First-principles data

## SnSb$_{2}$Se$_{2}$Te$_{2}$ [Imm2]
r2SCAN meta-GGA results
atomic volume: 31.5 Å^3/atom

## Sr2Mg2ZnIn3Si4 [Cm]
r2SCAN meta-GGA results
DOS near E$_{F}$ (about ±0.4 eV): 0.231 states/eV per atom

## beta-CeZnPO
DFT (PBEsol) results
DOS near E$_{F}$ (about ±0.2 eV): 1.371 states/eV per atom
spin polarisation of the electronic states near the Fermi level: 92.21 %
maximum site-projected spin moment: 0.842 μ_B

## CuAgB$_{2}$Se$_{4}$ [I$\bar{4}$], +1.5% biaxial strain in the (001) plane, other dimensions held
DFT (PBEsol) results
strain energy E$_{s}$: 4.552 meV atom⁻¹
mean in-plane stress (negative in compression): 2.944 GPa

## Sc$_{5}$Ge$_{3}$ [P6$_{3}$/mcm], +1.6% uniaxial strain along [1-100]
r2SCAN meta-GGA results
DOS near E$_{F}$ (about ±0.4 eV): 0.591 states/eV per atom
strain energy E$_{s}$: 3.017 meV atom⁻¹
uniaxial normal stress (compression negative): 2.958 GPa

## Ti2Ta3Si4 [P21/c]
r2SCAN meta-GGA results
DOS near E$_{F}$ (about ±0.4 eV): 0.402 states/eV per atom

## In$_{2}$BiSb [P2$_{1}$/m], +0.75% biaxial strain in the (100) plane
HSE06 hybrid DFT results
remark: doubtful
DOS near E$_{F}$ (about ±0.2 eV): 0.193 states/eV per atom

## Sc$_{5}$PtAg$_{4}$ [P4/mmm]
PET-OMat-S (machine-learned potential) results
c$_{44}$: 42.87 GPa
Poisson's ratio (Hill): 0.358
polycrystalline longitudinal sound velocity: 4.107 km/s
shear sound speed (polycrystalline): 1.930 km/s
elastic-constant Debye temperature T$_{D}$: 238.9 K

## Sr2Rh4NiBi3 [P-4m2]
r2SCAN meta-GGA results
DOS near E$_{F}$ (about ±0.2 eV): 0.637 states/eV per atom
spin polarisation of the electronic states near the Fermi level: -25.60 %
maximum site-projected spin moment: 0.781 μ_B

## W$_{2}$Co$_{3}$PtNi$_{2}$ [Pmm2], +0.75% uniaxial strain along [001]
r2SCAN meta-GGA results
lattice parameter a: 3.489 Å
b-axis lattice constant: 5.261 Å
lattice parameter c: 5.291 Å
mass density: 14.65 g/cc
mean nearest-neighbour (NN) spacing: 2.502 Å
minimum distance from Co to its nearest neighbors: 2.468 Å

## zinc metagermanate ilmenite, +2.25% shear strain between [0001] and [1-100]
DFT (PBEsol) results
average electron effective mass: 0.23 m0

## MgSn$_{3}$S$_{2}$Se$_{2}$ [R$\bar{3}$m]
SevenNet-l3i5 (machine-learned potential) results
min. optical phonon freq. at Γ (imag. as negative): 22.88 cm⁻¹

## Ag$_{2}$FeSnS$_{4}$ [Fmm2]
PET-OMat-S (machine-learned potential) results
formation enthalpy: -0.25 eV/atom
experiment: Ag2FeSnS4 (phase not stated): formation enthalpy -345.3 kJ/mol (298 K, EMF)

## CuAgSbO$_{3}$ [Pc], at 2.5 GPa
HSE06 hybrid DFT results
lattice parameter a: 5.988 Å
b-axis lattice constant: 5.939 Å
lattice parameter c: 10.40 Å
mass density: 7.104 g/cc
mean nearest-neighbour (NN) spacing: 1.987 Å
minimum distance from Sb to its nearest neighbors: 1.923 Å

## Co3CuNi4 [Cm]
HSE06 hybrid DFT results
magnetization M: 1.15 μ_B/atom

## Cd$_{3}$In [Pm$\bar{3}$m], +0.8% biaxial strain in the (001) plane
WC results
atomic volume: 22.3 Å^3/atom